1. Cs<sub>3</sub>BaInSn<sub>3</sub> (C2/c): r²SCAN mass per unit volume 4.78 g cm⁻³, E<sub>hull</sub> (compound itself excluded from the hull) 51 meV/atom, E<sub>coh</sub> 2.46 eV per atom
2. CdAu<sub>2</sub>GeTe<sub>4</sub> (I-42m): r²SCAN mass per unit volume 7.15 g cm⁻³, E<sub>hull</sub> (compound itself excluded from the hull) 66 meV/atom, E<sub>coh</sub> 2.76 eV per atom, electronic density of states at the Fermi level N(E<sub>F</sub>) 0.05 per eV per atom
3. tin dioxide (P-31m): r2SCAN+U+rVV10 mass per unit volume 7.09 g cm⁻³ [measured: SnO2 (tetragonal, P42/mnm): density 7 g/cm³]
4. LaMnAsTe (Pmmn): r2SCAN+rVV10 mass per unit volume 5.99 g cm⁻³, E<sub>hull</sub> (compound itself excluded from the hull) 9 meV/atom, E<sub>coh</sub> 4.58 eV per atom
5. CaZrSe3 (P21/m): r²SCAN mass per unit volume 4.38 g cm⁻³, E<sub>coh</sub> 4.90 eV per atom
6. Sr<sub>4</sub>O<sub>3</sub> (P4mm): r²SCAN mass per unit volume 4.11 g cm⁻³, E<sub>hull</sub> (compound itself excluded from the hull) 29 meV/atom, E<sub>coh</sub> 4.77 eV per atom, electronic density of states at the Fermi level N(E<sub>F</sub>) 0.10 per eV per atom
7. Ta<sub>2</sub>Ni<sub>8</sub>Cu<sub>2</sub>Zn<sub>5</sub>Al<sub>3</sub> (P-6m2): r²SCAN mass per unit volume 8.91 g cm⁻³, E<sub>hull</sub> (compound itself excluded from the hull) 71 meV/atom, E<sub>coh</sub> 4.25 eV per atom, electronic density of states at the Fermi level N(E<sub>F</sub>) 0.50 per eV per atom
8. In<sub>3</sub>Mo<sub>4</sub>N<sub>8</sub> (Pmma): r²SCAN mass per unit volume 8.13 g cm⁻³, E<sub>coh</sub> 4.79 eV per atom, electronic density of states at the Fermi level N(E<sub>F</sub>) 0.157 per eV per atom
9. Cs<sub>3</sub>AgI<sub>2</sub> (Cmcm): r²SCAN mass per unit volume 3.81 g cm⁻³, E<sub>hull</sub> (compound itself excluded from the hull) 39 meV/atom, E<sub>coh</sub> 2.39 eV per atom, electronic density of states at the Fermi level N(E<sub>F</sub>) 0.07 per eV per atom
10. divanadium carbide (Pnnm): r²SCAN mass per unit volume 5.86 g cm⁻³, E<sub>coh</sub> 6.22 eV per atom, electronic density of states at the Fermi level N(E<sub>F</sub>) 0.381 per eV per atom [measured: V2C (Fe2N type, P63/mmc): density 5750 kg/m³]
11. Cr<sub>2</sub>FeP<sub>3</sub> (P2<sub>1</sub>/c): r²SCAN mass per unit volume 5.54 g cm⁻³, E<sub>coh</sub> 4.11 eV per atom, electronic density of states at the Fermi level N(E<sub>F</sub>) 0.338 per eV per atom
12. NaRh<sub>2</sub>NbO<sub>6</sub> (R-3), without spin polarization: r²SCAN mass per unit volume 5.98 g cm⁻³, E<sub>coh</sub> 5.34 eV per atom
13. Pt2TeSe4 (Pm): r2SCAN+rVV10 mass per unit volume 8.82 g cm⁻³, E<sub>hull</sub> (compound itself excluded from the hull) 20 meV/atom, E<sub>coh</sub> 4.01 eV per atom, electronic density of states at the Fermi level N(E<sub>F</sub>) 0.17 per eV per atom
14. Y<sub>4</sub>Zn<sub>3</sub>In (R-3m): r²SCAN mass per unit volume 5.84 g cm⁻³, E<sub>hull</sub> (compound itself excluded from the hull) 17 meV/atom, E<sub>coh</sub> 3.36 eV per atom, electronic density of states at the Fermi level N(E<sub>F</sub>) 0.86 per eV per atom
15. LaHfFe<sub>2</sub> (P2<sub>1</sub>/m): r²SCAN mass per unit volume 8.92 g cm⁻³, E<sub>hull</sub> (compound itself excluded from the hull) 89 meV/atom, E<sub>coh</sub> 5.01 eV per atom, electronic density of states at the Fermi level N(E<sub>F</sub>) 0.65 per eV per atom
16. monoclinic MnNH·NH3 (P21/c): r2SCAN+rVV10 mass per unit volume 2.33 g cm⁻³, E<sub>hull</sub> (compound itself excluded from the hull) 48 meV/atom, E<sub>coh</sub> 3.58 eV per atom